{"formula": "periodic (111) heterostructure of alternating BaTiO3 and BaSnO3 perovskite layers", "case": "2 and 2 cation planes in turn, stress-free, space group R-3m", "xc": "r²SCAN+rVV10", "remark": "not checked against measurements; its symmetry isn't settled", "⟨Ba–X⟩ bond length [Å]": 2.865, "shortest Ba bond length [Å]": 2.830, "CN_eff(Ba)": 12.0, "largest Ba displacement magnitude u_max from ideal positions [Å]": 0.04, "⟨Ti–X⟩ bond length [Å]": 1.990, "shortest Ti bond length [Å]": 1.974}